Within LAK, a sheet of ZrSSe (C2/m) (2 layers) is found to have a calculated minimum direct band gap of 1.085 eV. The (100) surface plane of ferroelectric orthorhombic zirconium dioxide (slab thickness = 10.5 Å) was studied in PBE, where its calculated electronic band gap equals 3.56 eV. Measurements on bulk ZrO2 (phase not stated) find a band gap of 5.8 eV. Within PBEsol, C incorporated on the N sublattice (next to 5 Hf and 1 V) in Hf3 N4 V1 (Cmmm) (on 1 of 16 sublattice sites) is found to have a lattice parameter a of 6.229 Å, a b-axis length of 8.849 Å, a length of lattice vector c of 3.154 Å, a mean distance between the dopant and its 6 nearest neighbours of 2.190 Å and a relative variation of the volume per atom of 0.554 %. Within optB88-vdW, the (11-20) surface plane of cesium hexafluoroantimonate (CsSbF6) (R-3) (slab thickness = 7.6 Å) is found to have an ionization potential of 9.62 eV. Within PBEsol, Ge2 Si1 Sn1 (P-4m2) is found to have a density of electronic states g(E) within roughly 0.4 eV on either side of the Fermi level of 0.058 states/eV per atom, a Voigt–Reuss–Hill shear modulus of 40.79 GPa, an isotropic Young's modulus in the Voigt–Reuss–Hill (VRH) scheme of 101.2 GPa, an enthalpy of mixing ΔH_mix from the F-43m end members SiGe and SnGe of 40.66 meV atom⁻¹, a Poisson's ratio from the Hill-averaged bulk and shear moduli of 0.240 and a longitudinal acoustic velocity (polycrystalline average) of 4.932 km s⁻¹. As1 Cu1 Si1 Zr1 (P4/nmm) (at a (001) biaxial strain of +2%, indices referred to the ordered structure's axes) was studied in LDA, where its density of electronic states g(E) within roughly 0.4 eV on either side of the Fermi level equals 0.209 states/eV per atom. Within r²SCAN, Ni3 Pd1 Si4 (P21/m) (remark: doubtful: it includes the strain energy of another functional's geometry) is found to have a ΔE_f of -0.46 eV atom⁻¹. Within PBEsol, a neutral Sr vacancy in NaSrAs (P-62m) (27-atom cell) is found to have a mean radial displacement of the defect's first coordination shell (positive outward) of -0.033 Å and a largest displacement magnitude among host-lattice atoms of 0.531 Å. Within r²SCAN+rVV10, wurtzite gallium(III) nitride is found to have a calculated electronic band gap of 2.06 eV. In the lab, it shows a band gap of 3.4 eV (2H). The (110) surface of NaBi (P4/mmm) (12.2 Å film) was studied in PBE, where its density of electronic states g(E) within roughly 0.2 eV on either side of the Fermi level equals 0.616 states/eV per atom. La1 Na1 Ni2 O4 (Amm2) was studied in PBE, where its density of electronic states g(E) within roughly 0.2 eV on either side of the Fermi level equals 0.351 states/eV per atom, its spin polarization near the Fermi level equals -31.47 % and its largest atomic spin magnetic moment equals 0.397 μ_B. The (11-20) surface of YScInN3 (P3m1) (6.7 Å film) was studied in PBE, where its electron affinity equals 2.88 eV.